Calculated properties

formula, space group, method, shear modulus (Hill average) [GPa], Young's modulus (Hill average) [GPa], highest zone-centre vibration of the computed cell [cm⁻¹], energy of mixing from VPt3 and TaPt3 in the Pmmn structure [meV/atom], Poisson's ratio (Hill average), longitudinal speed of sound in a polycrystal [km/s]
TaV3Pt12, Fmm2, PET-OMAD-S (machine-learned potential), 98.44, 263.0, 251.2, 4.404, 0.336, 4.581